compound; space group; case; theory; remark; result
wurtzite gallium nitride; P63mc; Sb(N) center, charge +1, spin 1/2, about C1 symmetry, nucleus: Ga with 3 N at 1.93 Å and 1 Sb at 2.40 Å, 2.4 Å from the atom with the most spin; DD-PBE0 on HSE06 geometries; the isotropic part lacks core polarization; "isotropic hf interaction constant a of ⁶⁹Ga -40.4 MHz; axial hyperfine coupling constant b of ⁶⁹Ga (with A∥ = a + 2b) -2.05 MHz"
rhombohedrally stacked H-MoTe2 bilayer (AbA/BcB from bottom to top); -; under -1% biaxial strain, stacking listed bottom to top, anions in uppercase; r2SCAN+rVV10; not checked against measurements; "K-point valence band edge referenced to the upper vacuum level -5.030 eV; layer 1 contribution to the VBM (layers counted from the bottom) 1 %; layer 2 contribution to the VBM (layers counted from the bottom) 99 %; E_C − E_vac,top at 0.60 of the Γ→K path -3.889 eV; fraction of the CBM state localized on layer 1 from the bottom 59 %; fraction of the CBM state localized on layer 2 from the bottom 41 %"
paratellurite (tellurium dioxide); -; Ti(i) center; r2SCAN meta-GGA; this charge state isn't settled; "nearest-neighbour Ti–O distance, charge state +4 1.77 Å; nearest-neighbour Ti–O distance, charge state +2 1.82 Å; nearest-neighbour Ti–O distance, charge state 0 1.79 Å"
N vacancy close to the Si(001)/Si4O5N2 interface; -; 3-coordinated site (all Si) in amorphous Si4O5N2, 2.1 Å away from interface 1; HSE06 hybrid DFT; "one site in one model; the defect moves or rebonds away from this site; includes a wider rearrangement of the stack; not converged with the cell's size; this method missed its lab check"; effective Hubbard correlation energy U of the defect at charge 0 0.26 eV
Si-Ge bond-breaking step in wet etching of SiGe (modeled by the Si(GeH3)2F-GeH3 cluster) by liquid water; -; extra explicit H2O: 3, medium: pure water, mechanism: associative; ωB97M-V/SMD//B3LYP-D4; this method missed its lab check; E_elec(PC) rel. to isolated reactants -102.5 kJ mol⁻¹
bilayer of H-WSTe (S-W-Te from the bottom) on WSe2 in AbA AbA stacking; -; site letters run upward, cations lowercase and anions uppercase, layers constrained to equal in-plane lattice constants; HSE06-D3(BJ) on r2SCAN+rVV10 geometries; "not checked against measurements; sensitive to the layer spacing, which this method didn't relax"; energy relative to AbA BcB stacking 150.84 meV per unit cell
nickel monoaluminide; Pm-3m; substitutional V on the Ni sublattice at an anti-phase boundary on (110), 1/2[1-11] shift, after a sideways translation away from the ideal geometry; r2SCAN meta-GGA; -; "m_V at the fault-plane nearest site 1.85 μ_B; m_V away from the fault (bulk-like site) 2.01 μ_B"
scandium trialuminide; Pm-3m; Au diffusing by the vacancy mechanism, substitutional on the Al site, paired with an Al vacancy, chemical potentials limited by the elemental phases or spontaneous vacancy formation, competing compounds neglected; RPBE on r2SCAN geometries; "the same calculation in r2SCAN missed its lab check; diffusion in real samples may be far faster"; "diffusion activation energy at the equilibrium vacancy concentration under Al-rich conditions 2.35 eV; diffusion activation energy at the equilibrium vacancy concentration under Sc-rich conditions 1.77 eV"
the reaction SiCl3* → SiCl2* + Cl* on Si-terminated MnP-type RhSi(011) (axes b < a < c); -; -; optB88-vdW//rev-vdW-DF2; "the same calculation in rev-vdW-DF2 missed its lab check; no saddle, as the path falls straight to the products; the top lies below the separated reactants or products"; barrier along the proposed path, relative to the adsorbed reactant -0.03 eV
Ce-doped polar orthorhombic Hf0.25Zr0.75O2 (Pca2₁) with Ce on 3.12% of cation sites; -; stress-free, single Zr24Hf7CeO64 special quasirandom structure, collective polarization reversal through the Pbcm intermediate with oxygen crossing the cation planes; DFT-LDA; "the same calculation in r2SCAN+rVV10 missed its lab check; real films switch at far lower fields"; "E_c,int from the path's maximum slope, forward direction 14.7 MV/cm; intrinsic coercive field for backward switching, from the steepest slope of the energy path 14.7 MV/cm"
4H-silicon carbide; P63mc; C(i)–C(Si) complex, 4H polytype, charge +2, Cs symmetry, local vibrational mode: the highest of 5, shared by the defect's C and C; RPBE at r2SCAN's lattice; -; ν_harm 1407 1/cm
an isolated pair of neutral Cr and W atoms; -; lowest electronic state found, head-on collision, by centre-of-mass energy; scalar-relativistic PBE0; not checked against measurements; "closest-approach distance at 300 eV 0.836 Å; closest-approach distance at 1000 eV 0.630 Å; closest-approach distance at 3000 eV 0.4542 Å"
amorphous oxide with a metal composition of In:Ga:Zn = 3:1:1; -; "O atom (bonded to 4 In; 2.69 Å from the defect) at an O vacancy (charge 0; the missing O was bonded to 2 In and 1 Zn; nearest metals In at 1.7 Å, Zn at 1.8 Å, In at 1.9 Å, In at 3.3 Å and Zn at 3.3 Å)"; LAK on r2SCAN geometries; "such values missed their lab check; a learned potential made the glass; it may ionize in a larger cell; includes a lasting rearrangement of the glass"; ¹⁷O quadrupole coupling C_Q (eQV_zz/h) 2.29 MHz
BC_ad → B_ad + C_ad on iridium (111); -; -; r2SCAN+rVV10//rev-vdW-DF2; the same calculation in rev-vdW-DF2 missed its lab check; energy barrier for the surface reaction from the adsorbed initial state 0.95 eV
amorphous Al2O3/bixbyite In2O3(001) heterostructure containing a near-interface Sn_In center with extra H; -; 0.9 Å away from interface 1, within the bixbyite In2O3; r2SCAN meta-GGA; "one site in one model; not checked against measurements"; "binding energy relative to an isolated H atom (positive when bound) with the Fermi level at the valence band maximum of bixbyite In2O3 4.35 eV; energy gain on capture of a neutral H atom from vacuum (Fermi level at the gap centre of In2O3 in the bixbyite structure, positive if exothermic) 3.51 eV; binding energy relative to an isolated H atom with the Fermi level at the conduction band minimum of bixbyite In2O3 (positive = bound) 2.68 eV"
gas-phase reaction Ga(NHtBu)3 → Ga(NH2)(NHtBu)2 + Me2C=CH2; -; -; PBE0-D3(BJ); not checked against measurements; "ΔH‡ (298 K), one step 263.4 kJ mol⁻¹; activation entropy ΔS‡ at T = 298 K and p = 1 bar for a single step -2 J/(mol K)"
gas-phase dissociative electron attachment e⁻ + GeMe3 → GeMe2⁻ + CH3; -; -; PBE0-D3(BJ)//ωB97X-D3(BJ); not checked against measurements; thermodynamic threshold energy at 0 K 1.55 eV
TaI5 adsorbed on Si-terminated TaSi2(10-12); -; -; rev-vdW-DF2; "this method missed its lab check; some starts fell apart, so it may be short-lived"; "E_ad (negative = bound) -2.84 eV; energy of formation from Ta(s), HI(g) and H2(g) -6.21 eV"
gaseous SiH(iBu); -; name: hydrido(isobutyl)silicon; ωB97M-V//ωB97X-D3(BJ); not checked against measurements; AIE 7.80 eV
gas-phase reaction RuO4 + SiH(OSiH3)3 → RuH(O)3(OSi(OSiH3)3); -; "second reactant: a molecular model of a hydride; surface modeled: silica"; ωB97X-D3(BJ); -; "Δ‡S at 298 K and 1 bar (singlet PES, referenced to separated reactants) -177.5 J/(mol K); zero-point energy correction to the activation enthalpy from separated reactants (singlet pathway) 5.1 kJ mol⁻¹"
reaction RuCl2(CO)3(g) + CH3OH(g) → Ru(s) + HCHO(g) + 3 CO(g) + 2 HCl(g); -; -; CCSD(T) with measured sublimation enthalpies; -; Δ_rH(298 K) 1.88 eV
Si0.5Ge0.5(100)-(2×1):H surface (one H per dimer atom); -; reaction Si-H* + MoO2Cl2 → Si-MoO2Cl* + HCl (ligand exchange on a hydrogen-ended surface), lateral cell area of 1.22 nm²; HSE06-D3(BJ)//r2SCAN+rVV10 with a ωB97M-V cluster correction; "not checked against measurements; one random arrangement of the alloy"; "adsorption energy before reaction (negative if bound) -0.62 eV; reaction energy from separated reactants to separated products 0.36 eV; energy of the adsorbed products relative to the separated reactants, before desorption 0.07 eV; product desorption energy 0.29 eV"
aqueous conversion of [Fe(C2H7O7P2)(OH)(H2O)4]⁺ (octahedral, sextet, ligand bound by 1 phosphoryl O, protonated at alcohol O and phosphoryl O ×3) to [Fe(C2H6O7P2)(H2O)4]⁺ (octahedral, sextet, ligand bound by 2 phosphoryl O, protonated at alcohol O and phosphoryl O ×2); -; "balanced by liquid water; ligand, in any protonation state: 1-hydroxyethane-1,1-diphosphonate"; LC-ωPBE-D3(BJ)/SMD//B3LYP-D4 with no outer waters; not checked against measurements; standard Gibbs free energy change at 25 °C -18.3 kJ mol⁻¹
clean molybdenum (110) surface; -; "Mo(C6H6)2 adsorbed on a full inhibitor layer of bis(dimethylamino)dimethylsilane (bound by SiMe2(NMe2)2 → SiC6H17N2* + ½ H2; 2.0 per nm²), less one molecule per cell,, 1.54 nm² surface unit cell, gas-phase pressure of 10 Pa"; transition-state theory on r2SCAN+rVV10; "not checked against measurements; a structure isn't fully relaxed; its electronic state is in doubt; the inhibitors move aside, over an unknown barrier; with estimated vibrations"; log10 θ_eq of the intact molecule at 250 °C, neglecting reactions 0.0